Computed values

| crystal | symmetry | method | remark | result |
|---|---|---|---|---|
| PuPbLiO5 | #15 | DFT-r2SCAN | - | net magnetic moment μ 0.00 μ_B/atom |
| ZnRh2Ba | #160 | DFT-r2SCAN | - | product of resistivity and electron mean free path along the least favourable axis 106 ×10⁻¹⁶ Ω m²; transport spin polarization Pt 27 % |
| MgEuBaSb2 | #36 | r2SCAN+rVV10 | - | bulk modulus K 36 GPa |
| Ir2CrGa | P4/mmm | DFT-r2SCAN | - | mean ε2 over 800–2500 nm (interband only, no Drude term) 42 |
| EuNi5In | R-3m | DFT-r2SCAN | metallic, and in good metals electrons carry most of the heat | bulk-to-shear modulus ratio 2.41; longitudinal sound velocity 4.65 km s⁻¹; transverse sound velocity 2.40 km s⁻¹; average elastic wave velocity vm 2.69 km s⁻¹; Debye temperature 329 K; minimum lattice contribution to the thermal conductivity 0.89 W/m-K |
| HfIr6Al5 | Immm | DFT-r2SCAN | - | σ_abs/V for a small spherical nanoparticle in water at λ = 400–700 nm 15 μm²/μm³; σ_abs/V for a small spherical nanoparticle in water at λ = 700–1350 nm 4.6 μm²/μm³ |
| CaThH4 | P4/mmm | DFT-r2SCAN | - | nearest-neighbour bond length d(Th–H) 2.34 Å; nearest-neighbour bond length d(Ca–H) 2.35 Å |
| Mg6ZnCoO8 | P4/mmm | r2SCAN+U | - | magnitude of the Co quadrupole coupling constant 109 MHz; highest Co NQR frequency 23.3 MHz |
| NbSmNaKO5 | #129 | DFT-r2SCAN | - | C11 199 GPa; C12 39.8 GPa; C13 48.8 GPa; C33 118 GPa; C44 32.3 GPa; C66 32.5 GPa |
| IrBaN | #131 | DFT-r2SCAN | - | ⟨q_Bader⟩(Ba) 1.36 e; ⟨q_Bader⟩(Ir) -0.11 e; ⟨q_Bader⟩(N) -1.25 e |
| Ga5AuMg | #123 | DFT-r2SCAN | - | hyperbolic bandwidth 0.00 eV; mean ε2 over 800–2500 nm (interband only, no Drude term) 73 |
| CsHg2MnBr8 | P-1 | r2SCAN+U+rVV10 shifted to the HSE06 gap | - | computed absorption onset relative to the band gap 0.32 eV; direct-transition absorption onset at α = 10 × 10⁴ cm⁻¹ 1.86 eV; direct-transition absorption coefficient α(589 nm) 11 per μm; ideal solar cell efficiency η (thickness L = 0.5 μm, direct absorption) 24.0 % |
| MnNaRb2O4 | #11 | r2SCAN+U | - | width of the fully spin-polarized energy window below the VBM 1.15 eV; CBM offset between the two spin channels 0.77 eV |
| Al3SrSi | #107 | DFT-r2SCAN | - | σ_abs/V for a small spherical nanoparticle in water at λ = 400–700 nm 11 μm²/μm³; σ_abs/V for a small spherical nanoparticle in water at λ = 700–1350 nm 4.8 μm²/μm³ |
| Ag2SrTeO6 | #14 | DFT-r2SCAN | - | electric field gradient Vzz at Ag -5.57 ×10²¹ V/m²; ηQ(Ag) 0.32; electric field gradient Vzz at Sr -9.76 ×10²¹ V/m²; ηQ(Sr) 0.83; magnitude of the Sr quadrupole coupling constant 72.0 MHz; highest Sr NQR frequency 11.3 MHz |
| MnMgTlCl5 | #15 | DFT-HSE06 | - | computed VBM–CBM gap 5.24 eV |
| CuRhAsO6 | Cc | r2SCAN+U | - | electric field gradient Vzz at Cu -21.5 ×10²¹ V/m²; ηQ(Cu) 0.21; magnitude of the Cu quadrupole coupling constant 115 MHz; highest Cu NQR frequency 57.7 MHz; electric field gradient Vzz at Rh 7.01 ×10²¹ V/m²; ηQ(Rh) 0.21 |
| scheelite ErLiF4 | - | DFT-r2SCAN | - | me* 0.59 m_e |
| C16H10Cl4O6Zn | P-1 | r2SCAN+rVV10 | - | bulk modulus K 15 GPa |
| C7H6BFO3 | P-1 | r2SCAN+rVV10 | - | energy separation ΔE to the next valence band 0.00 eV |
| PtPmRa2O6 | #225 | DFT-HSE06 | 4f levels left out | computed Eg (one spin channel) 4.16 eV |
| Np2OCl8 | Immm | r2SCAN+rVV10 shifted to the HSE06 gap | - | direct-transition absorption onset at α = 1 × 10⁴ cm⁻¹ 3.13 eV; computed absorption onset relative to the band gap 0.33 eV; direct-transition absorption onset at α = 10 × 10⁴ cm⁻¹ 3.96 eV; direct-transition absorption coefficient α(589 nm) 0.00 per μm; ideal solar cell efficiency η (thickness L = 0.5 μm, direct absorption) 3.5 % |
| Ni5Se4O12Br2 | #2 | r2SCAN+U | - | formation energy from the elements -1.04 eV atom⁻¹ |
| Ba2OF2 | Ibam | r2SCAN shifted to the HSE06 gap | - | refractive index at 589 nm for light polarized along a 1.62; index of refraction along b at a wavelength of 589 nm 1.65; refractive index at 589 nm for light polarized along c 1.66 |